First-principles data

HSE06@PBE predicts that an α-quartz SiO2(0001) slab (9.2 Å thick film) has a valence band maximum below the vacuum level of 9.79 eV. When SiO2 (amorphous) is measured, the ionisation energy is 9.4 eV.